Simulation summary

BEEF-vdW predicts that vanadium-site tin in D022 VPt₃ (sublattice concentration 1/9) (remark: doubtful: it includes the strain energy of another functional's geometry) has a substitution energy of 0.72 eV.
hybrid DFT (HSE06) predicts that marcasite-type CoSe₂ (remark: doubtful: it includes the strain energy of another functional's geometry) has a formation energy of -0.19 eV per atom. As measured, CoSe2 (phase not stated) has a formation enthalpy of -118.4 kJ/mol (298.15 K, direct synthesis calorimetry).